Calculated properties

Ca2FeNpO6 (P-1) / r2SCAN+U / effective hole mass 3° away from the [101] direction 2.7 m_e / effective hole mass 3° away from the [110] direction 4.1 m_e
C13H9Cl2N5O2S (P-1) / r2SCAN+rVV10 / hole effective mass at 9° from the normal to the ac plane 1.9 m_e / effective mass of holes at 9° to the a-axis 2.6 m_e
Li10PbSi2O10 (C2/m) / r²SCAN / m_h* along b 2.7 m_e / effective hole mass along the crystallographic c axis 6.7 m_e
Rb3Cd2F7 (I4/mmm) / r²SCAN / m* of holes parallel to the (001) plane 1.3 m_e
AuV2O6 (C2/c) / r2SCAN+U / effective mass of holes at 4° to the bc-plane normal 0.54 m_e / m_h at 4° to [001] 4.3 m_e / m_h* along b 6.6 m_e
LiScBr4 (P2/m) / r2SCAN+rVV10 / m_h* along b 0.72 m_e / effective hole mass along the crystallographic c axis 1.9 m_e / m_h* along a 8.0 m_e
simonite TlHgAs3S6 / r²SCAN / effective mass of holes at 11° to the a-axis 1.5 m_e / hole effective mass at 11° from the normal to the ab plane 2.8 m_e / m_h* along b 3.7 m_e
C13H11Cl2N (P-1) / r2SCAN+rVV10 / hole effective mass at 23° from the b axis 6.5 m_e / m_h at 4° to [001] 20 m_e / effective mass of holes at 3° to the bc-plane normal 47 m_e